Relaxed structures from a DFT study of Sb on As's site at the As core of the 90° Shockley partial in GaAs (F-43m)

They can include metastable forms and reference structures, such as a clean host or a free molecule. Learned potentials proposed many of the starting structures, and made any amorphous part.

The defect in the dipole's cell (As287Ga288Sb, charge -2), relaxed in r2SCAN:
576
Lattice="19.6274 -19.6999 0.0151 21.968 19.6999 -0.0305 0 0 16.0337" pbc="T T T"
As 20.432 -16.83 0.026
Ga 22.72 -16.004 0.02
As 15.682 -13.535 0.025
As 22.62 -13.548 0.014
Ga 17.999 -12.714 0.023
As 10.983 -10.254 0.029
As 17.968 -10.251 0.014
Ga 13.315 -9.416 0.006
Ga 20.286 -9.437 0.009
As 20.318 -6.978 0.007
Ga 29.457 -6.255 0.011
Ga 22.634 -6.155 0
Ga 8.597 -6.117 0.023
Ga 15.701 -6.138 0.003
As 29.504 -3.841 -0.001
As 8.505 -3.66 0.024
As 22.752 -3.697 -0.004
As 36.195 -3.734 0.044
Ga 3.812 -2.867 0.024
Ga 18.188 -2.867 -0.001
As 18.529 -0.423 -0.003
As 38.194 -0.428 0.021
Ga 1.121 0.411 0.037
As 35.444 2.822 0.028
As 21.148 2.87 -0.008
As 14.364 3.003 -0.01
Ga 23.486 3.699 -0.011
Ga 37.745 3.7 0.014
Ga 16.646 3.756 -0.003
As 30.612 6.089 0.026
As 16.714 6.191 0.001
As 23.59 6.157 -0.006
Ga 19.007 7 -0.006
Ga 25.925 6.965 -0.001
Ga 32.946 6.951 0.014
As 19.023 9.446 0
As 25.953 9.43 -0.001
Ga 14.429 10.222 0.022
Ga 21.322 10.269 -0.006
Ga 28.279 10.254 0.011
As 21.28 12.722 -0.005
As 28.249 12.721 -0.001
Ga 16.666 13.522 0.012
Ga 23.583 13.543 -0.007
As 23.477 15.997 -0.01
Ga 18.831 16.816 0.005
Ga 31.766 -2.961 0.107
As 31.329 -0.599 0.103
As 3.462 -0.416 0.089
Ga 35.845 0.348 0.131
Ga 7.914 0.397 0.064
Ga 30.618 3.588 0.072
As 14.397 12.656 0.062
Ga 13.886 0.622 0.269
Ga 11.645 0.612 1.306
Ga 12.177 -6.049 1.948
As 12.24 -3.567 1.856
Ga 24.307 0.415 1.932
As 10.974 2.934 1.898
Ga 8.709 7.015 1.945
As 16.987 -16.823 2.036
Ga 19.283 -15.991 2.032
As 19.173 -13.536 2.023
As 26.05 -13.507 1.991
Ga 14.474 -12.745 2.03
Ga 21.475 -12.719 2.016
As 14.469 -10.26 2.017
As 21.436 -10.264 2.011
As 28.311 -10.255 1.984
Ga 30.624 -9.495 1.997
Ga 9.819 -9.391 2.035
Ga 16.801 -9.432 2.02
Ga 23.736 -9.437 2.008
As 30.611 -7.073 1.996
As 16.837 -6.963 2.022
As 23.757 -6.988 2.004
As 9.829 -6.897 2.022
Ga 19.173 -6.152 2.013
Ga 26.061 -6.179 1.995
As 5.028 -3.67 2.035
As 19.299 -3.692 2.016
As 26.146 -3.729 1.99
Ga 21.636 -2.859 1.998
Ga 28.446 -2.923 1.981
Ga 14.682 -2.808 1.98
Ga 35.095 -2.804 2.046
As 28.753 -0.479 1.997
As 21.951 -0.411 1.989
As 34.549 -0.436 2.03
Ga 17.495 0.413 2.027
Ga 39.31 0.419 2.008
As 4.242 2.87 2.009
As 17.72 2.87 2
As 24.644 2.864 1.984
Ga 34.182 3.559 2.038
Ga 20.024 3.701 1.998
Ga 27.031 3.65 1.986
Ga 6.496 3.753 1.966
Ga 13.216 3.824 1.968
As 27.097 6.127 1.997
As 34.112 6.07 2.01
As 13.275 6.242 1.997
As 20.132 6.158 1.998
Ga 29.448 6.932 2.032
Ga 15.578 6.993 2.005
Ga 22.442 6.986 1.997
As 15.583 9.427 2.017
As 22.475 9.445 1.999
As 29.467 9.425 2.014
Ga 17.87 10.258 2.004
Ga 24.791 10.269 2
As 17.829 12.703 2.006
As 24.763 12.731 2
Ga 20.115 13.532 2.002
Ga 27.08 13.569 2.005
As 20.008 15.98 1.997
Ga 22.287 16.814 1.994
As 21.994 19.272 2.004
Ga 32.875 -6.198 2.073
As 32.854 -3.761 2.129
Ga 7.348 -2.792 2.071
As 15.207 -0.398 2.058
Ga 4.658 0.422 2.077
As 31.756 2.731 2.107
As 7.041 -0.338 2.21
Ga 31.18 0.297 2.316
As 11.755 -0.36 3.634
Ga 11.19 -2.748 3.917
Ga 27.609 0.383 3.915
Ga 35.883 0.37 3.856
Ga 9.862 3.804 3.928
As 9.852 6.235 3.941
As 20.445 -16.826 4.035
Ga 22.734 -15.998 4.032
As 15.69 -13.536 4.028
As 22.623 -13.546 4.021
Ga 18.005 -12.714 4.025
Ga 24.913 -12.722 4.01
As 10.982 -10.264 4.032
As 17.974 -10.256 4.02
As 24.867 -10.277 4.007
Ga 27.163 -9.475 3.993
Ga 13.304 -9.389 4.012
Ga 20.29 -9.439 4.015
As 20.323 -6.983 4.012
As 27.158 -7.045 3.997
As 13.321 -6.898 3.988
Ga 29.467 -6.323 3.995
Ga 22.635 -6.154 4.006
Ga 15.677 -6.109 4.024
Ga 8.674 -6.001 4.032
As 29.457 -3.915 3.97
As 22.749 -3.701 4.002
As 36.235 -3.738 4.013
As 15.772 -3.642 4.032
As 8.701 -3.493 4.038
Ga 3.788 -2.879 4.03
Ga 25.065 -2.88 3.99
Ga 18.154 -2.848 4.017
As 3.46 -0.423 4.033
As 25.307 -0.427 3.986
As 38.225 -0.423 4.01
Ga 1.144 0.418 4.021
Ga 14.053 0.398 4.046
Ga 20.85 0.423 4.019
As 28.156 2.809 4.017
As 35.459 2.831 4.023
As 14.289 2.871 3.955
As 21.155 2.873 3.999
As 7.579 2.998 3.996
Ga 16.584 3.686 3.997
Ga 23.493 3.701 3.987
Ga 37.759 3.703 4.003
As 16.687 6.14 4.004
As 23.6 6.164 3.996
Ga 32.945 6.938 4.012
Ga 12.143 7.023 3.999
Ga 18.985 6.969 4.001
Ga 25.933 6.984 3.993
As 12.135 9.448 4.002
As 19.012 9.421 4.002
As 25.973 9.456 4
Ga 14.436 10.231 4.016
Ga 21.312 10.253 4.004
Ga 28.304 10.302 4.006
As 14.412 12.663 4.031
As 21.274 12.707 4.004
As 28.307 12.787 4.002
Ga 16.684 13.52 4.011
Ga 23.575 13.532 4.003
As 23.462 15.985 4
Ga 18.863 16.821 4.005
As 18.506 -0.405 4.074
Ga 30.599 3.567 4.089
As 30.605 6.072 4.058
Ga 31.677 -3.035 4.163
Ga 8.077 0.609 4.296
As 31.191 -0.641 4.696
Ga 10.314 0.602 5.332
As 28.878 -0.616 5.744
As 34.88 -0.45 5.92
As 10.946 2.925 5.908
As 16.978 -16.822 6.043
Ga 19.281 -15.995 6.041
As 19.17 -13.537 6.033
As 26.049 -13.503 6.028
Ga 14.512 -12.704 6.027
Ga 21.475 -12.721 6.027
As 21.435 -10.265 6.021
As 28.313 -10.257 5.997
As 14.485 -10.234 6.013
Ga 30.616 -9.475 6.021
Ga 9.819 -9.392 6.032
Ga 16.815 -9.424 6.021
Ga 23.737 -9.44 6.01
As 16.85 -6.964 6.014
As 23.758 -6.99 6.01
As 30.61 -7.048 6.021
As 9.827 -6.9 6.034
Ga 19.182 -6.152 6.015
Ga 26.065 -6.196 6.002
Ga 12.173 -6.051 6.012
As 26.135 -3.751 5.999
As 5.004 -3.701 6.026
As 19.307 -3.697 6.009
As 12.226 -3.563 6.009
Ga 28.442 -3.017 5.959
Ga 21.641 -2.865 6.006
Ga 35.099 -2.915 6.008
Ga 7.308 -2.812 6.022
As 21.952 -0.416 6.016
Ga 24.264 0.438 5.992
Ga 39.33 0.425 6.001
As 4.239 2.876 6.026
As 17.697 2.867 6.009
As 24.62 2.882 6.001
Ga 13.237 3.717 5.969
Ga 20.016 3.691 6.001
Ga 26.987 3.696 5.983
Ga 34.264 3.678 6.029
Ga 6.502 3.756 6.025
As 34.162 6.148 6.017
As 13.263 6.165 5.986
As 20.126 6.151 6.006
As 27.081 6.16 6.006
Ga 8.714 7.006 5.962
Ga 15.559 6.969 6.004
Ga 22.44 6.976 6.001
Ga 29.427 6.972 6.023
As 15.576 9.41 6.013
As 22.472 9.434 6.007
As 29.458 9.451 6.015
Ga 17.87 10.236 6.006
Ga 24.788 10.254 6.006
As 17.837 12.681 6.003
As 24.754 12.713 6.006
Ga 20.12 13.529 6.011
Ga 27.068 13.545 6.003
As 20.021 15.981 6.008
Ga 22.3 16.822 6.012
As 22.037 19.285 6.017
Ga 32.908 -6.272 6.062
As 32.881 -3.843 6.106
Ga 14.636 -2.779 6.058
As 6.759 -0.402 6.103
Ga 4.481 0.413 6.071
Ga 17.315 0.423 6.071
As 31.934 2.806 6.114
As 14.923 -0.329 6.198
Ga 32.623 0.415 6.361
As 10.203 -0.387 7.641
Ga 27.863 0.411 7.849
Ga 10.814 -2.774 7.918
As 25.47 -0.418 7.919
Ga 35.934 0.37 7.934
Ga 9.876 3.772 7.928
As 20.443 -16.826 8.049
Ga 22.729 -15.996 8.041
As 15.683 -13.532 8.038
As 22.63 -13.538 8.031
Ga 18.003 -12.712 8.037
Ga 24.91 -12.678 8.02
As 10.982 -10.25 8.041
As 17.97 -10.249 8.03
As 24.881 -10.235 8.016
Ga 13.314 -9.415 8.02
Ga 20.289 -9.434 8.025
Ga 27.186 -9.435 8.001
As 20.322 -6.975 8.023
As 27.204 -6.989 8.008
As 13.352 -6.941 7.995
Ga 22.64 -6.151 8.015
Ga 29.512 -6.203 8.021
Ga 8.596 -6.115 8.04
Ga 15.7 -6.138 8.02
As 36.232 -3.784 8.005
As 8.505 -3.659 8.042
As 15.825 -3.682 8.014
As 22.76 -3.692 8.011
As 29.564 -3.75 8.005
Ga 3.817 -2.87 8.048
Ga 18.183 -2.866 8.017
Ga 25.082 -2.863 7.996
As 18.519 -0.421 8.018
As 38.246 -0.435 8.008
Ga 20.836 0.426 8.002
As 35.458 2.819 8.031
As 7.634 2.878 8.006
As 21.143 2.875 8.011
As 28.19 2.854 7.961
As 14.364 3.002 8.006
Ga 30.599 3.639 8.04
Ga 23.479 3.707 8.005
Ga 37.764 3.705 8.023
Ga 16.645 3.758 8.012
As 30.603 6.121 8.021
As 9.845 6.204 7.96
As 16.713 6.193 8.013
As 23.586 6.163 8.012
Ga 12.143 6.982 7.988
Ga 19.007 6.999 8.012
Ga 25.921 6.971 8.015
Ga 32.946 6.958 8.015
As 12.137 9.41 7.995
As 19.023 9.446 8.017
As 25.95 9.434 8.017
Ga 14.437 10.2 8.022
Ga 21.324 10.265 8.014
Ga 28.277 10.257 8.025
As 14.414 12.631 8.048
As 21.283 12.717 8.017
As 28.248 12.723 8.016
Ga 16.691 13.477 8.006
Ga 23.587 13.539 8.015
As 23.483 15.993 8.015
Ga 18.857 16.8 8.011
As 3.478 -0.417 8.121
Ga 1.147 0.417 8.079
Ga 7.914 0.397 8.083
Ga 31.879 -3.026 8.166
Ga 13.886 0.622 8.288
As 32.452 -0.635 8.631
Ga 11.645 0.611 9.323
As 34.693 -0.606 9.808
As 12.239 -3.566 9.873
As 28.746 -0.463 9.908
Ga 24.315 0.425 9.942
As 10.974 2.932 9.914
As 19.173 -13.534 10.039
As 26.049 -13.508 10.008
Ga 14.474 -12.745 10.042
Ga 21.478 -12.716 10.033
As 14.467 -10.26 10.032
As 21.44 -10.26 10.026
As 28.306 -10.262 10.001
Ga 30.616 -9.51 10.01
Ga 9.82 -9.389 10.05
Ga 16.801 -9.433 10.036
Ga 23.742 -9.432 10.023
As 30.604 -7.088 10.014
As 16.837 -6.964 10.038
As 23.768 -6.98 10.018
As 9.829 -6.896 10.039
Ga 19.174 -6.151 10.028
Ga 26.075 -6.17 10.009
Ga 12.177 -6.049 9.965
As 19.3 -3.691 10.031
As 26.168 -3.713 10.001
Ga 35.112 -3.024 10.025
Ga 21.638 -2.857 10.012
Ga 28.481 -2.929 10.007
Ga 14.681 -2.807 9.998
As 21.958 -0.408 9.996
Ga 17.494 0.417 10.048
Ga 39.285 0.425 10.027
As 4.244 2.869 10.03
As 17.719 2.874 10.018
As 24.644 2.871 9.997
Ga 34.164 3.572 10.018
Ga 20.023 3.705 10.019
Ga 27.028 3.655 10.006
Ga 6.496 3.752 9.985
Ga 13.216 3.822 9.984
As 27.097 6.131 10.012
As 34.106 6.077 10.016
As 13.275 6.239 10.013
As 20.13 6.161 10.019
Ga 29.445 6.939 10.047
Ga 8.707 7.009 9.961
Ga 15.579 6.989 10.021
Ga 22.442 6.986 10.02
As 15.583 9.421 10.031
As 22.474 9.445 10.022
As 29.466 9.429 10.028
Ga 17.871 10.251 10.024
Ga 24.791 10.267 10.022
As 17.828 12.697 10.029
As 24.763 12.728 10.023
Ga 20.115 13.526 10.022
Ga 27.082 13.565 10.026
As 20.005 15.977 10.02
Ga 22.285 16.814 10.016
As 21.974 19.272 10.027
As 16.989 -16.819 10.051
Ga 19.29 -15.988 10.051
Ga 32.902 -6.335 10.091
As 5.03 -3.674 10.058
Ga 7.349 -2.793 10.091
As 15.207 -0.397 10.078
Ga 4.664 0.421 10.106
As 31.705 2.818 10.083
As 32.878 -3.922 10.166
As 7.045 -0.339 10.232
Ga 31.005 0.452 10.228
As 11.755 -0.36 11.652
Ga 11.191 -2.749 11.935
Ga 27.648 0.372 11.924
Ga 9.862 3.801 11.944
As 15.677 -13.545 12.043
As 22.618 -13.549 12.038
Ga 17.998 -12.722 12.041
Ga 24.909 -12.726 12.027
As 10.984 -10.261 12.047
As 17.97 -10.261 12.035
As 24.861 -10.281 12.024
Ga 27.156 -9.483 12.011
Ga 13.306 -9.387 12.028
Ga 20.288 -9.443 12.03
As 27.147 -7.054 12.014
As 20.322 -6.985 12.026
As 13.323 -6.897 12.004
Ga 29.455 -6.337 12.016
Ga 22.635 -6.154 12.019
Ga 15.679 -6.107 12.04
As 29.453 -3.929 12.001
As 22.753 -3.7 12.011
As 15.774 -3.641 12.048
Ga 3.785 -2.879 12.049
Ga 25.07 -2.877 12.004
Ga 18.157 -2.847 12.032
As 25.332 -0.424 11.977
As 38.089 -0.429 11.968
Ga 1.123 0.415 12.044
Ga 20.864 0.421 12.036
Ga 35.703 0.41 11.987
As 28.163 2.808 12.03
As 14.289 2.872 11.973
As 21.16 2.873 12.017
As 35.412 2.859 12.025
As 7.58 2.996 12.013
Ga 16.584 3.689 12.017
Ga 23.499 3.697 12.011
Ga 37.75 3.691 12.013
As 16.684 6.144 12.025
As 9.85 6.23 11.957
As 23.603 6.16 12.016
Ga 32.947 6.943 12.031
Ga 12.141 7.017 12.015
Ga 18.983 6.972 12.023
Ga 25.939 6.976 12.018
As 12.131 9.44 12.018
As 19.007 9.426 12.029
As 25.975 9.45 12.02
Ga 14.441 10.198 12.044
Ga 21.309 10.254 12.026
Ga 28.307 10.294 12.028
As 21.268 12.709 12.028
As 28.31 12.78 12.022
Ga 16.678 13.5 12.04
Ga 23.571 13.531 12.023
As 23.456 15.985 12.022
Ga 18.841 16.817 12.018
As 20.441 -16.828 12.054
Ga 22.732 -16 12.051
Ga 8.675 -6.004 12.051
As 36.218 -3.751 12.068
As 8.703 -3.496 12.056
As 3.446 -0.424 12.052
As 18.515 -0.403 12.09
Ga 14.053 0.399 12.065
Ga 30.591 3.599 12.125
As 30.603 6.092 12.076
As 14.417 12.62 12.079
Ga 31.711 -3.144 12.16
Ga 8.081 0.608 12.316
Sb 31.253 -0.595 12.601
Ga 10.316 0.602 13.351
As 28.816 -0.627 13.81
As 10.947 2.925 13.926
As 19.159 -13.546 14.049
As 26.046 -13.508 14.045
Ga 14.517 -12.696 14.049
Ga 21.465 -12.729 14.044
As 21.426 -10.272 14.038
As 28.306 -10.267 14.014
As 14.489 -10.228 14.03
Ga 30.609 -9.483 14.036
Ga 16.818 -9.421 14.038
Ga 23.727 -9.448 14.026
As 30.593 -7.062 14.044
As 16.853 -6.962 14.029
As 23.744 -6.999 14.025
Ga 19.185 -6.151 14.03
Ga 26.048 -6.204 14.02
Ga 12.174 -6.052 14.029
As 26.117 -3.76 14.014
As 5.004 -3.703 14.042
As 19.311 -3.696 14.023
As 12.228 -3.564 14.026
Ga 28.425 -3.038 14.004
Ga 21.648 -2.865 14.02
Ga 7.308 -2.813 14.039
As 21.976 -0.419 14.027
Ga 24.3 0.425 14.015
Ga 39.221 0.412 14.012
As 4.238 2.873 14.041
As 17.699 2.867 14.026
As 24.633 2.872 14.021
Ga 13.237 3.719 13.987
Ga 20.019 3.689 14.018
Ga 27.004 3.674 14.02
Ga 6.501 3.753 14.041
As 20.127 6.15 14.023
As 27.089 6.144 14.028
As 13.261 6.167 14.005
As 34.168 6.17 14.037
Ga 8.71 6.999 13.978
Ga 15.558 6.969 14.031
Ga 22.442 6.974 14.02
As 22.472 9.433 14.024
As 29.462 9.441 14.039
Ga 17.862 10.247 14.033
Ga 24.789 10.252 14.023
As 17.822 12.696 14.045
As 24.754 12.712 14.022
Ga 20.107 13.539 14.029
Ga 27.069 13.543 14.02
As 19.997 15.994 14.03
Ga 22.28 16.827 14.025
As 21.964 19.285 14.014
As 16.954 -16.827 14.058
Ga 19.265 -16.004 14.054
Ga 9.821 -9.397 14.053
As 9.829 -6.904 14.052
Ga 32.894 -6.292 14.098
Ga 35.054 -2.924 14.068
Ga 14.638 -2.778 14.075
As 34.845 -0.457 14.067
As 6.758 -0.403 14.118
Ga 4.479 0.411 14.083
Ga 17.321 0.422 14.087
As 31.94 2.851 14.137
Ga 34.253 3.708 14.072
Ga 29.435 6.959 14.063
As 15.574 9.409 14.051
As 32.851 -3.877 14.153
As 14.928 -0.328 14.215
Ga 32.639 0.488 14.493
As 10.204 -0.387 15.658
Ga 10.815 -2.775 15.934
Ga 27.895 0.37 15.935
Ga 9.877 3.773 15.945
Ga 24.9 -12.692 16.036
As 24.863 -10.254 16.033
Ga 27.164 -9.462 16.018
As 27.161 -7.029 16.025
As 13.354 -6.941 16.012
As 15.828 -3.682 16.03
Ga 25.072 -2.864 16.018
As 25.473 -0.426 15.966
Ga 20.85 0.42 16.014
As 28.206 2.826 15.999
As 7.635 2.878 16.022
As 9.845 6.206 15.978
Ga 12.142 6.987 16.006
As 12.134 9.415 16.014
